Simulation summary

HSE06 + transition-state theory with r²SCAN prefactors run on amorphous indium gallium oxide (In:Ga = 3:1 in atomic ratio) with interstitial hydrogen, structure 8, 180 atoms per cell (remark: a learned potential made the glass; the activation energy is too high, to judge by measurements) finished: Ea from an Arrhenius fit of the defect diffusivity over 100–400 °C, charge state +1 = 1.49 eV, log10 of the frequency factor D0 for diffusion in cm²/s, charge +1, 100–400 °C = -1.5
HSE06 + transition-state theory with r²SCAN prefactors run on amorphous indium zinc oxide (In:Zn = 1:2 in atomic ratio) with interstitial hydrogen, structure 7, 156 atoms per cell (remark: a learned potential made the glass; the activation energy is too high, to judge by measurements; a lower path may be missing) finished: Ea from an Arrhenius fit of the defect diffusivity over 100–400 °C, charge state +1 = 1.23 eV, log10 of the frequency factor D0 for diffusion in cm²/s, charge +1, 100–400 °C = -0.8
HSE06 + transition-state theory with r²SCAN prefactors run on interstitial hydrogen in low-density amorphous InGaZnO₄ (4.75 g/cm³), structure 5, 168 atoms per cell (remark: a learned potential made the glass; the activation energy is too high, to judge by measurements) finished: Ea from an Arrhenius fit of the defect diffusivity over 100–400 °C, charge state +1 = 1.52 eV, log10 of the frequency factor D0 for diffusion in cm²/s, charge +1, 100–400 °C = -1.1
DD-PBE0 + transition-state theory with r²SCAN prefactors run on interstitial H in amorphous In-Ga-Zn oxide (In:Ga:Zn = 2:3:1), 174-atom sample no. 2 (remark: a learned potential made the glass; the activation energy is too high, to judge by measurements) finished: Ea from an Arrhenius fit of the defect diffusivity over 100–400 °C, charge state +1 = 1.47 eV, log10 of the frequency factor D0 for diffusion in cm²/s, charge +1, 100–400 °C = -1.5
HISS + transition-state theory with r²SCAN prefactors run on H_i in a-In-Ga-Zn-O (In:Ga:Zn = 1:3:2), structure 8, 168 atoms per cell (remark: a learned potential made the glass; the activation energy is too high, to judge by measurements) finished: Ea from an Arrhenius fit of the defect diffusivity over 100–400 °C, charge state +1 = 1.27 eV, log10 of the frequency factor D0 for diffusion in cm²/s, charge +1, 100–400 °C = -1.4
DD-PBE0 + transition-state theory with r²SCAN prefactors run on interstitial H in amorphous In-Zn oxide (In:Zn = 1:5), 150-atom sample no. 1 (remark: a learned potential made the glass; the activation energy is too high, to judge by measurements) finished: Ea from an Arrhenius fit of the defect diffusivity over 100–400 °C, charge state +1 = 1.27 eV, log10 of the frequency factor D0 for diffusion in cm²/s, charge +1, 100–400 °C = -0.8
HSE06 + transition-state theory with r²SCAN prefactors run on amorphous indium zinc oxide (In:Zn = 2:1 in atomic ratio) with interstitial hydrogen, structure 2, 168 atoms per cell (remark: a learned potential made the glass; the activation energy is too high, to judge by measurements) finished: Ea from an Arrhenius fit of the defect diffusivity over 100–400 °C, charge state +1 = 1.36 eV, log10 of the frequency factor D0 for diffusion in cm²/s, charge +1, 100–400 °C = -0.6
HISS + transition-state theory with r²SCAN prefactors run on V_O defect in amorphous In-Ga-Zn oxide, In/Ga/Zn = 1/4/1, structure 7, 174 atoms per cell (remark: a learned potential made the glass; not checked against measurements) finished: Ea from an Arrhenius fit of the defect diffusivity over 100–400 °C, charge state +2 = 1.70 eV, log10 of the frequency factor D0 for diffusion in cm²/s, charge +2, 100–400 °C = -2.6
HISS + transition-state theory with r²SCAN prefactors run on interstitial H in amorphous In-Ga-Zn oxide (In:Ga:Zn = 2:1:3), 162-atom sample no. 4 (remark: a learned potential made the glass; the activation energy is too high, to judge by measurements; the highest saddle's energy is only estimated) finished: Ea from an Arrhenius fit of the defect diffusivity over 100–400 °C, charge state +1 = 1.38 eV, log10 of the frequency factor D0 for diffusion in cm²/s, charge +1, 100–400 °C = -0.7
HSE06 + transition-state theory with r²SCAN prefactors run on amorphous indium zinc oxide (In:Zn = 1:1 in atomic ratio) with interstitial hydrogen, sample mean (remark: a learned potential made the glass; the activation energy is too high, to judge by measurements) finished: Ea from an Arrhenius fit of the defect diffusivity over 100–400 °C, charge state +1 = 1.16 eV
DD-PBE0 + transition-state theory with r²SCAN prefactors run on interstitial H in amorphous In-Sn oxide (In:Sn = 9:1), 153-atom sample no. 5 (remark: a learned potential made the glass; the activation energy is too high, to judge by measurements) finished: Ea from an Arrhenius fit of the defect diffusivity over 100–400 °C, charge state +1 = 1.04 eV, log10 of the frequency factor D0 for diffusion in cm²/s, charge +1, 100–400 °C = -2.6
HSE06 (relaxed in HSE06) + transition-state theory with r²SCAN prefactors run on H_i in a-In-Ga-Zn-O (In:Ga:Zn = 2:2:1), sample mean (remark: a learned potential made the glass; the activation energy is too high, to judge by measurements) finished: Ea from an Arrhenius fit of the defect diffusivity over 100–400 °C, charge state +1 = 1.26 eV
HSE06 (relaxed in HSE06) + transition-state theory with r²SCAN prefactors run on H_i in a-In-Ga-Zn-O (In:Ga:Zn = 10:1:1), structure 3, 177 atoms per cell (remark: a learned potential made the glass; the activation energy is too high, to judge by measurements) finished: Ea from an Arrhenius fit of the defect diffusivity over 100–400 °C, charge state +1 = 1.25 eV, log10 of the frequency factor D0 for diffusion in cm²/s, charge +1, 100–400 °C = -1.1
r²SCAN + transition-state theory run on H at an interstitial site in a-Ga₂O₃, structure 8, 180 atoms per cell (remark: a learned potential made the glass; the activation energy is too high, to judge by measurements) finished: Ea from an Arrhenius fit of the defect diffusivity over 100–400 °C, charge state +1 = 1.29 eV, log10 of the frequency factor D0 for diffusion in cm²/s, charge +1, 100–400 °C = -1.8
HSE06 (relaxed in HSE06) + transition-state theory with r²SCAN prefactors run on an O vacancy in amorphous In-Ga-Zn oxide (In:Ga:Zn = 1:3:6), 154-atom sample no. 2 (remark: a learned potential made the glass; not checked against measurements; corrected for the glass's own relaxation) finished: Ea from an Arrhenius fit of the defect diffusivity over 100–400 °C, charge state +2 = 1.82 eV, log10 of the frequency factor D0 for diffusion in cm²/s, charge +2, 100–400 °C = -0.6
HSE06 (relaxed in HSE06) + transition-state theory with r²SCAN prefactors run on O vacancy in amorphous Ga–Zn–O with a cation ratio Ga:Zn of 1:2, structure 4, 156 atoms per cell (remark: a learned potential made the glass; not checked against measurements) finished: Ea from an Arrhenius fit of the defect diffusivity over 100–400 °C, charge state +2 = 1.97 eV, log10 of the frequency factor D0 for diffusion in cm²/s, charge +2, 100–400 °C = 0.5
DD-PBE0 + transition-state theory with r²SCAN prefactors run on H_i in a-In-Ga-Zn-O (In:Ga:Zn = 2:1:2), structure 5, 161 atoms per cell (remark: a learned potential made the glass; the activation energy is too high, to judge by measurements) finished: Ea from an Arrhenius fit of the defect diffusivity over 100–400 °C, charge state +1 = 1.40 eV, log10 of the frequency factor D0 for diffusion in cm²/s, charge +1, 100–400 °C = -1.5
r²SCAN + transition-state theory run on interstitial H in amorphous In-Ga-Zn oxide (In:Ga:Zn = 4:1:1), 174-atom sample no. 5 (remark: a learned potential made the glass; the activation energy is too high, to judge by measurements) finished: Ea from an Arrhenius fit of the defect diffusivity over 100–400 °C, charge state +1 = 1.32 eV, log10 of the frequency factor D0 for diffusion in cm²/s, charge +1, 100–400 °C = -2.1
HSE06 (relaxed in HSE06) + transition-state theory with r²SCAN prefactors run on V_O defect in amorphous In-Ga-Zn oxide, In/Ga/Zn = 3/1/2, structure 4, 168 atoms per cell (remark: a learned potential made the glass; not checked against measurements; corrected for the glass's own relaxation) finished: Ea from an Arrhenius fit of the defect diffusivity over 100–400 °C, charge state +2 = 1.75 eV, log10 of the frequency factor D0 for diffusion in cm²/s, charge +2, 100–400 °C = -0.4
HSE06 + transition-state theory with r²SCAN prefactors run on interstitial H in amorphous In-Ga-Zn oxide (In:Ga:Zn = 3:2:1), 174-atom sample no. 1 (remark: a learned potential made the glass; the activation energy is too high, to judge by measurements) finished: Ea from an Arrhenius fit of the defect diffusivity over 100–400 °C, charge state +1 = 1.23 eV, log10 of the frequency factor D0 for diffusion in cm²/s, charge +1, 100–400 °C = -1.4
DD-PBE0 + transition-state theory with r²SCAN prefactors run on O vacancy in amorphous Ga–Zn–O with a cation ratio Ga:Zn of 1:5, structure 4, 150 atoms per cell (remark: a learned potential made the glass; not checked against measurements) finished: Ea from an Arrhenius fit of the defect diffusivity over 100–400 °C, charge state +2 = 1.50 eV, log10 of the frequency factor D0 for diffusion in cm²/s, charge +2, 100–400 °C = -0.7
r²SCAN + transition-state theory run on interstitial H in amorphous In-Ga-Zn oxide (In:Ga:Zn = 1:1:2), 162-atom sample no. 7 (remark: a learned potential made the glass; the activation energy is too high, to judge by measurements; corrected for the glass's own relaxation) finished: Ea from an Arrhenius fit of the defect diffusivity over 100–400 °C, charge state +1 = 1.25 eV, log10 of the frequency factor D0 for diffusion in cm²/s, charge +1, 100–400 °C = -0.9
HISS + transition-state theory with r²SCAN prefactors run on amorphous indium gallium oxide (In:Ga = 2:1 in atomic ratio) with interstitial hydrogen, structure 2, 180 atoms per cell (remark: a learned potential made the glass; the activation energy is too high, to judge by measurements) finished: Ea from an Arrhenius fit of the defect diffusivity over 100–400 °C, charge state +1 = 1.22 eV, log10 of the frequency factor D0 for diffusion in cm²/s, charge +1, 100–400 °C = -1.2
HSE06 + transition-state theory with r²SCAN prefactors run on O vacancy in amorphous In–Ga–O with a cation ratio In:Ga of 1:5, structure 4, 180 atoms per cell (remark: a learned potential made the glass; not checked against measurements; corrected for the glass's own relaxation) finished: Ea from an Arrhenius fit of the defect diffusivity over 100–400 °C, charge state +2 = 1.19 eV, log10 of the frequency factor D0 for diffusion in cm²/s, charge +2, 100–400 °C = -0.9
HSE06 + transition-state theory with r²SCAN prefactors run on H_i in a-In-Ga-Zn-O (In:Ga:Zn = 4:2:3), structure 2, 168 atoms per cell (remark: a learned potential made the glass; the activation energy is too high, to judge by measurements) finished: Ea from an Arrhenius fit of the defect diffusivity over 100–400 °C, charge state +1 = 1.50 eV, log10 of the frequency factor D0 for diffusion in cm²/s, charge +1, 100–400 °C = -0.7
HSE06 + transition-state theory with r²SCAN prefactors run on an O vacancy in amorphous In-Zn oxide (In:Zn = 5:1), 174-atom sample no. 3 (remark: a learned potential made the glass; not checked against measurements; corrected for the glass's own relaxation) finished: Ea from an Arrhenius fit of the defect diffusivity over 100–400 °C, charge state +2 = 1.39 eV, log10 of the frequency factor D0 for diffusion in cm²/s, charge +2, 100–400 °C = -0.4
r²SCAN + transition-state theory run on O vacancy in amorphous In–Ga–O with a cation ratio In:Ga of 1:2, structure 8, 180 atoms per cell (remark: a learned potential made the glass; not checked against measurements; corrected for the glass's own relaxation; a lower path may be missing) finished: Ea from an Arrhenius fit of the defect diffusivity over 100–400 °C, charge state +2 = 2.00 eV, log10 of the frequency factor D0 for diffusion in cm²/s, charge +2, 100–400 °C = 0.2
HSE06 + transition-state theory with r²SCAN prefactors run on an O vacancy in amorphous In-Ga-Zn oxide (In:Ga:Zn = 2:1:1), 171-atom sample no. 5 (remark: a learned potential made the glass; not checked against measurements) finished: Ea from an Arrhenius fit of the defect diffusivity over 100–400 °C, charge state +2 = 1.47 eV, log10 of the frequency factor D0 for diffusion in cm²/s, charge +2, 100–400 °C = -1.7
HSE06 + transition-state theory with r²SCAN prefactors run on O vacancy in amorphous Ga–Zn–O with a cation ratio Ga:Zn of 5:1, structure 2, 174 atoms per cell (remark: a learned potential made the glass; not checked against measurements) finished: Ea from an Arrhenius fit of the defect diffusivity over 100–400 °C, charge state +2 = 1.63 eV, log10 of the frequency factor D0 for diffusion in cm²/s, charge +2, 100–400 °C = -0.9
DD-PBE0 + transition-state theory with r²SCAN prefactors run on H at an interstitial site in a-In₂O₃, structure 5, 180 atoms per cell (remark: a learned potential made the glass; the activation energy is too high, to judge by measurements) finished: Ea from an Arrhenius fit of the defect diffusivity over 100–400 °C, charge state +1 = 1.31 eV, log10 of the frequency factor D0 for diffusion in cm²/s, charge +1, 100–400 °C = -1.0
HSE06 + transition-state theory with r²SCAN prefactors run on V_O defect in amorphous In-Ga-Zn oxide, In/Ga/Zn = 5/1/3, structure 6, 168 atoms per cell (remark: a learned potential made the glass; not checked against measurements) finished: Ea from an Arrhenius fit of the defect diffusivity over 100–400 °C, charge state +2 = 1.30 eV, log10 of the frequency factor D0 for diffusion in cm²/s, charge +2, 100–400 °C = 0.1
HSE06 (relaxed in HSE06) + transition-state theory with r²SCAN prefactors run on V_O defect in amorphous In-Ga-Zn oxide, In/Ga/Zn = 1/2/1, structure 8, 171 atoms per cell (remark: a learned potential made the glass; not checked against measurements; the highest saddle's energy is only estimated; corrected for the glass's own relaxation) finished: Ea from an Arrhenius fit of the defect diffusivity over 100–400 °C, charge state +2 = 1.31 eV, log10 of the frequency factor D0 for diffusion in cm²/s, charge +2, 100–400 °C = -1.6